{"compound": "a shorted capacitor of tetragonal (P4mm) PbZr0.5Ti0.5O3 (001) between SrO-ended SrIrO3(001) electrodes", "system": "17 cation planes thick, ending in (Zr,Ti)O2, ordered alloy, cubic perovskite SrIrO3 strained to fit the film, abrupt single-domain model, planes counted from the interface that the polarization points away from", "method": "r2SCAN+rVV10", "remark": "not checked against measurements", "density of states at the Fermi level in cation plane 1 [per eV per cation]": 0.0098, "density of states at the Fermi level in cation plane 2 [per eV per cation]": 0.0018, "density of states at the Fermi level in cation plane 3 [per eV per cation]": 0.00016, "density of states at the Fermi level in cation plane 4 [per eV per cation]": 4.3e-05, "density of states at the Fermi level in cation plane 5 [per eV per cation]": 5.9e-06, "density of states at the Fermi level in cation plane 6 [per eV per cation]": 1.1e-06}
{"compound": "a shorted capacitor of wurtzite Al0.67Sc0.33N (0001) between Al(111) electrodes", "system": "8 cation planes thick, ordered alloy with zigzag chains of the rarer cation, fcc Al strained to fit the film, abrupt single-domain model, with 1/3 O added for each outermost cation at its top interface, polarized away from the top interface, planes counted from the interface that the polarization points away from", "method": "r2SCAN+rVV10", "remark": "not checked against measurements; an electrode reconstructed", "density of states at the Fermi level in cation plane 1 [per eV per cation]": 0.0071, "density of states at the Fermi level in cation plane 2 [per eV per cation]": 0.0013, "density of states at the Fermi level in cation plane 3 [per eV per cation]": 0.00013, "density of states at the Fermi level in cation plane 4 [per eV per cation]": 4.9e-05, "density of states at the Fermi level in cation plane 5 [per eV per cation]": 9.8e-05, "density of states at the Fermi level in cation plane 6 [per eV per cation]": 0.00073}
{"compound": "shorted metal-ferroelectric-metal structure of Pca2_1 Hf0.5Zr0.5O2(111) with N-terminated MoN(0001) as top and bottom electrodes", "system": "6 cation planes thick, ordered alloy, NiAs-type MoN strained to fit the film, abrupt single-domain model, polarization counted from cubic fluorite, planes counted from the interface that the polarization points away from", "method": "r2SCAN+rVV10", "remark": "not checked against measurements; the electrode is strained by up to 5.4%; an electrode reconstructed", "density of states at the Fermi level in cation plane 1 [per eV per cation]": 0.016, "density of states at the Fermi level in cation plane 2 [per eV per cation]": 0.0013, "density of states at the Fermi level in cation plane 3 [per eV per cation]": 7.7e-05, "density of states at the Fermi level in cation plane 4 [per eV per cation]": 1.4e-05, "density of states at the Fermi level in cation plane 5 [per eV per cation]": 0.00018, "density of states at the Fermi level in cation plane 6 [per eV per cation]": 0.0040}
{"compound": "(0001)-oriented wurtzite AlN between shorted (110)-oriented aluminum electrodes", "system": "8 cation planes thick, fcc Al strained to fit the film, abrupt single-domain model, planes counted from the interface that the polarization points away from", "method": "r2SCAN+rVV10", "remark": "not checked against measurements", "density of states at the Fermi level in cation plane 1 [per eV per cation]": 0.0053, "density of states at the Fermi level in cation plane 2 [per eV per cation]": 0.00068, "density of states at the Fermi level in cation plane 3 [per eV per cation]": 6.7e-05, "density of states at the Fermi level in cation plane 4 [per eV per cation]": 1.3e-05, "density of states at the Fermi level in cation plane 5 [per eV per cation]": 8.2e-05, "density of states at the Fermi level in cation plane 6 [per eV per cation]": 0.00048}